Computed values

1. Ni4AgSb [C2/m]: DFT-r2SCAN V/N 13 A^3/atom
2. ordered Zr1.5Ti1.5Te2 [Amm2]: r2SCAN+D3(BJ) formation energy per atom -0.7 eV atom⁻¹